First-principles data

DFT (PBEsol) run on As₂PRu₃Zr₃ (P6̄2m, #189) finished: logarithmic mean energy of the phonons that couple = 14.4 meV, London penetration depth without defects = 90 nm, coherence length without defects = 18 nm, spread of the superconducting gap over the Fermi surface = 31 %, product of λ and the phonons' mean square energy = 317 meV², depairing current density without defects = 70 MA/cm²
DFT (PBEsol) run on ScAlC (Cmcm) finished: logarithmic mean energy of the phonons that couple = 39.1 meV, product of λ and the phonons' mean square energy = 345 meV²
DFT (PBEsol) run on LiTc3Pd2 (P-6m2) finished: logarithmic mean energy of the phonons that couple = 18.5 meV, London penetration depth without defects = 46 nm, coherence length without defects = 33 nm, spread of the superconducting gap over the Fermi surface = 72 %, product of λ and the phonons' mean square energy = 347 meV², depairing current density without defects = 144 MA/cm²
DFT (PBEsol) run on Hf₂PS (P6̄m2, #187) finished: logarithmic mean energy of the phonons that couple = 18.7 meV, London penetration depth without defects = 62 nm, coherence length without defects = 363 nm, spread of the superconducting gap over the Fermi surface = 50 %, product of λ and the phonons' mean square energy = 279 meV²
DFT (PBEsol) run on AlLu₃ (Pm3̄m, #221) finished: logarithmic mean energy of the phonons that couple = 10.5 meV, London penetration depth without defects = 57 nm, coherence length without defects = 1889 nm, product of λ and the phonons' mean square energy = 66 meV²
DFT (PBEsol) run on Th₂CH₃ (P3̄m1, #164) finished: logarithmic mean energy of the phonons that couple = 27.5 meV, London penetration depth without defects = 57 nm, coherence length without defects = 103 nm, spread of the superconducting gap over the Fermi surface = 34 %, product of λ and the phonons' mean square energy = 1203 meV²
DFT (PBEsol) run on InPo (Fm3̄m, #225) finished: logarithmic mean energy of the phonons that couple = 6.1 meV, London penetration depth without defects = 36 nm, coherence length without defects = 599 nm, spread of the superconducting gap over the Fermi surface = 24 %, product of λ and the phonons' mean square energy = 40 meV²
DFT (PBEsol) run on C₃Nb₄S (P3m1, #156) finished: logarithmic mean energy of the phonons that couple = 26.7 meV, London penetration depth without defects = 56 nm, coherence length without defects = 71 nm, spread of the superconducting gap over the Fermi surface = 38 %, product of λ and the phonons' mean square energy = 841 meV²